Calculated properties

PBEsol+DMFT run on silver metavanadate in C2/m, No. 12 finished: largest screened d-shell local moment in the paramagnetic phase = 0.016 μ_B, maximum short-time (τ = 0) d-shell moment = 1.490 μ_B
PBEsol+DMFT run on CrN₄NbV₂ in I-4m2, No. 119 finished: largest screened d-shell local moment in the paramagnetic phase = 2.522 μ_B, maximum short-time (τ = 0) d-shell moment = 2.809 μ_B
PBEsol+DMFT run on TiNi2Si6 in P-3m1 finished: largest screened d-shell local moment in the paramagnetic phase = 0.160 μ_B, maximum short-time (τ = 0) d-shell moment = 1.647 μ_B, quasi-particle mass in units of the bare band mass = 1.098
PBEsol+DMFT run on calcium titanium sulfide in Pm-3m, No. 221 finished: largest screened d-shell local moment in the paramagnetic phase = 0.047 μ_B, maximum short-time (τ = 0) d-shell moment = 1.464 μ_B, quasi-particle mass in units of the bare band mass = 1.049
PBEsol+DMFT run on Co₄PdPt₃ in Cm, No. 8 finished: largest screened d-shell local moment in the paramagnetic phase = 1.415 μ_B, maximum short-time (τ = 0) d-shell moment = 1.835 μ_B, quasi-particle mass in units of the bare band mass = 2.960
PBEsol+DMFT run on Fe5GaIn2 in P4/mmm, at 15 GPa finished: largest screened d-shell local moment in the paramagnetic phase = 2.552 μ_B, maximum short-time (τ = 0) d-shell moment = 2.758 μ_B
PBEsol+DMFT run on Nb4Mn4Ru4Al3Ga in P-43m finished: largest screened d-shell local moment in the paramagnetic phase = 1.224 μ_B, maximum short-time (τ = 0) d-shell moment = 2.245 μ_B, quasi-particle mass in units of the bare band mass = 1.945
PBEsol+DMFT run on Ag₂Pd₅Sb in I4/mmm, No. 139 finished: largest screened d-shell local moment in the paramagnetic phase = 0.020 μ_B, maximum short-time (τ = 0) d-shell moment = 0.665 μ_B, quasi-particle mass in units of the bare band mass = 1.033